Calculated properties

Formula	Symmetry	Method	Computed energy gap [eV]
Hf(CN2)2 (hafnium carbodiimide)	P2_1/c, No. 14	r²SCAN+rVV10	2.1